Computed values

one-shot HSE06 on r²SCAN+rVV10 orbitals and geometries gives a free-standing (112) film of 6 cation layers cut from anatase (I41/amd) TiO2 (with 1 HF taken up on each face per 29 Å² cell) (remark: not checked against measurements; these methods wrongly put other TiO2 phases below rutile) a formation energy from bulk rutile (P42/mnm) and free HF molecules at 0 K of -68.5 meV per cation and a bulk energy of the corresponding polymorph with respect to rutile (P42/mnm) of -90.5 meV per cation.